Cs2NiP2S6 [P21/c] (at 300 K) was studied in r2SCAN+rVV10, where its lattice thermal conductivity equals 1.0 W/m-K, its kL (no isotope scattering) equals 1.0 W/m-K, its lattice thermal conductivity κL for 100 nm grains equals 0.85 W/m-K, its lattice component of thermal diffusivity equals 0.74 mm²/s, its ρc_v equals 1.40 MJ/(m³ K) and its heat-capacity-weighted anharmonic linewidth-to-frequency ratio in percent equals 4.1.
Within HSE06+SOC, tetragonal Ca₅Ge₃ [I4/mcm, No. 140] is found to have a ni at 300 K of 9.5e+19 per cm³, a ni at 600 K of 1.7e+20 per cm³ and a ni at 900 K of 2.7e+20 per cm³.
Within HSE06+SOC, n-type conduction in orthorhombic BaNi₂P₄ is found to have a Seebeck coefficient at 300 K and a carrier concentration of 1e+18 cm⁻³ of 7 μV/K, a Seebeck coefficient at 300 K and a carrier concentration of 1e+19 cm⁻³ of 7 μV/K, a Seebeck coefficient at 300 K and a carrier concentration of 1e+20 cm⁻³ of 7 μV/K and a Seebeck coefficient at 300 K and a carrier concentration of 1e+21 cm⁻³ of 6 μV/K.
tetragonal La₂MoO₆ [I4̄2m, No. 121] was studied in r2SCAN, where its electronic dielectric constant equals 3.87, its ionic dielectric constant equals 11.0, its refractive index (RI) equals 1.97, its optical anisotropy Δn equals 0.000, its R (below Eg) equals 0.106 and its electronic polarizability equals 17.4 Å³ per formula unit.
P-type carriers in monoclinic C₆H₃KN₂O₄ [Cc, No. 9] was studied in HSE06+SOC (remark: The holes are so heavy that they may hop rather than move in bands, which the calculation assumes), where its Seebeck coefficient at 900 K and a carrier concentration of 1e+18 cm⁻³ equals 799 μV/K, its Seebeck coefficient at 900 K and a carrier concentration of 1e+19 cm⁻³ equals 601 μV/K, its Seebeck coefficient at 900 K and a carrier concentration of 1e+20 cm⁻³ equals 402 μV/K and its Seebeck coefficient at 900 K and a carrier concentration of 1e+21 cm⁻³ equals 200 μV/K.
hexagonal CdLaTl [P6₃/mmc, No. 194] was studied in r2SCAN, where its % change in a per 1% change in cell volume equals 0.18 and its Δc/c (%) per 1% ΔV/V equals 0.63.
hexagonal Nb₃S₆Sn [P6₃/mcm, No. 193] was studied in r2SCAN, where its root-mean-square displacement of Sn along one axis at 298 K equals 0.116 angstrom, its root-mean-square displacement of Nb along one axis at 298 K equals 0.067 angstrom and its root-mean-square displacement of S along one axis at 298 K equals 0.077 angstrom.
monoclinic CuO₆PtSr₃ [C2/c, No. 15] (evaluated at temperature T = 600 K) was studied in r2SCAN, where its lattice contribution to the thermal conductivity parallel to a equals 2.9 W/m-K, its phonon thermal conductivity along b equals 2.0 W/m-K and its LTC along the c-axis equals 3.0 W/m-K.
Within r2SCAN, trigonal B₁₂BaH₁₂ [P31c, No. 159] (remark: signs depend on the cell's orientation) is found to have an ionic contribution to the electro-optic coefficient r33 of -2.39 pm/V, an ionic contribution to the electro-optic coefficient r51 of 1.45 pm/V, an ionic contribution to the electro-optic coefficient r13 of 1.31 pm/V and an ionic contribution to the electro-optic coefficient r11 of 0.00 pm/V.
tetragonal As₂CaF₁₂ [P4̄m2, No. 115] was studied in r2SCAN, where its Kurtz–Perry effective second-harmonic generation coefficient dKP equals 0.27 pm/V, its max. d_SHG (all polarizations parallel) equals 0.37 pm/V and its Miller's ratio equals 0.328 pm/V.
BaPtIrO6 [P312] was studied in HSE06, where its electronic dielectric constant equals 6.76, its refractive index (RI) equals 2.60, its optical anisotropy Δn equals 0.929, its R (below Eg) equals 0.198 and its electronic polarizability equals 21.7 Å³ per formula unit.
monoclinic AlBiGa₂Se₆ [C2/c, No. 15] was studied in r2SCAN+rVV10, where its mean Bi on-site force constant equals 102 N/m, its mean Ga on-site force constant equals 154 N/m, its mean Al on-site force constant equals 167 N/m and its mean Se on-site force constant equals 116 N/m.
Within r2SCAN+rVV10, trigonal Ge₃Se₂Te [P3m1, No. 156] (evaluated at temperature T = 300 K) is found to have a lattice contribution to the thermal conductivity parallel to a of 2.5 W/m-K, a phonon thermal conductivity along b of 2.5 W/m-K and a LTC along the c-axis of 1.2 W/m-K.
Within r2SCAN+rVV10, monoclinic BiS₃Sc [P2₁/m, No. 11] (evaluated at temperature T = 600 K) is found to have a median free path of the heat carriers of 12 nm, a median group velocity vg of the heat carriers of 2.1 km s⁻¹ and a median lifetime of heat-carrying phonons of 6.9 ps.
Within HSE06, BaSrPdF6 [Aea2] is found to have an electronic dielectric constant of 2.35, a refractive index (RI) of 1.53, an optical anisotropy Δn of 0.031, a R (below Eg) of 0.044 and an electronic polarizability of 11.2 Å³ per formula unit.
Within r2SCAN, tetragonal LiNSr [P4₂/mmc, No. 131] (evaluated at temperature T = 600 K) is found to have a cubic anharmonic force as a percentage of the harmonic force at classical thermal displacements of 26, a percentage share of four-phonon interactions in the scattering of heat-conducting phonons of 13 and an off-diagonal contribution to lattice thermal conductivity in percent of 7.